rev-vdW-DF2 run on adlayer of hfac on Ir(211), 1.82 nm² cell, hfac: hexafluoroacetylacetonate (remark: not checked against measurements; a forced packing, past saturation) finished: adlayer formation energy per adsorbate at 3.3 nm⁻², from H2O(g), CH4(g), HF(g) and H2(g) = 8.94 eV, adlayer formation energy per adsorbate at 3.8 nm⁻², from H2O(g), CH4(g), HF(g) and H2(g) = 9.67 eV
HSE06 + Boltzmann transport with a constant mean free path run on TlTe (thallium monotelluride) (No. 140), r2SCAN structure (remark: the same calculation in r2SCAN missed its lab check; without dispersion, so weakly bound layers or chains may lie too far apart; a component's sign depends on the scattering that is assumed; so anisotropic that a polycrystal's value can lie far from the mean) finished: ordinary low-field Hall coefficient R_H for B ∥ a at 295 K (negative for electrons) = 18.2 ×10⁻¹⁰ m³/C, ordinary Hall resistivity per unit field ρ_H/B at 295 K for weak B along c (negative for electron-like conduction) = 28.6 ×10⁻¹⁰ m³/C, ordinary Hall coefficient R_0 in the weak-field limit at 295 K, averaged over directions (negative for electron-like carriers) = 21.6 ×10⁻¹⁰ m³/C
LC-ωPBE-D3(BJ)/SMD//B3LYP-D4 run on the aqueous cleavage of the Si-Si bond of SiH(SiH3)(OH)-SiH3 (a cluster model of silicon) by HF, 3 further explicit waters, etchant at 1 mol/L, an alternative to the lowest path found, associative path (remark: this method missed its lab check) finished: largest free energy barrier at 25 °C measured from the reactants or any preceding minimum = 104.4 kJ/mol
LDA run on O-deficient, N-doped monoclinic Hf0.5Zr0.5O2 (P21/c), 3.12% of anion sites holding N and 1.56% of O sites empty for charge neutrality, clamped to the polar phase's (001) plane at 0% biaxial strain, in its own lowest orientation, one quasi-random Hf16Zr16O61N2 cell (remark: not checked against measurements) finished: smallest of the three pseudocubic lattice parameters = 4.999 Å, intermediate axis length of the pseudocubic unit cell = 5.194 Å, largest of the three pseudocubic cell lengths = 5.242 Å